{"compound": "pristine Ru(0001)", "system": "surface Ru atom (bonded to 9 Ru, and to Cl of the adsorbate; level with the adsorbate-free surface's top heavy atom; one of 3 alike) beside intact adsorbed SiCl4, coverage 0.99 per nm²", "method": "r²SCAN+rVV10", "remark": "at best metastable, as a reacted form is lower", "shortest Ru–Ru bond [Å]": 2.59, "longest Ru–Ru bond [Å]": 2.76, "Ru–Cl bond length to the adsorbate [Å]": 2.65}